DFT results

wurtzite Al0.83Sc0.17N with Lu on 12.5% of the cation sites, stress-free, one quasi-random Al34Sc8Lu6N48 cell by r2SCAN+rVV10 -> mean net Bader charge of Al 2.49 e, mean net Bader charge of Lu 1.92 e, mean net Bader charge of Sc 1.89 e, mean net Bader charge of N -2.32 e
LaPt (Cmcm) by DFT (r2SCAN) (remark: not checked against measurements) -> Fermi surface area (both spin channels included) 27.6 Å⁻², average Fermi velocity 6.40 ×10⁵ m/s, N(EF) 0.732 states/(eV atom)